Calculated properties

UCuBa2O6 (I4/mmm)
functional: DFT-HSE06
calculated band gap: 3.15 eV

AlMoW2 (P4_2/mmc)
functional: DFT-r2SCAN
calculated band gap: 0.00 eV

AmCrCaO4 (P-1)
functional: DFT-HSE06
calculated band gap: 3.01 eV

BeCd3Te4 (P-43m)
functional: DFT-HSE06
calculated band gap: 2.10 eV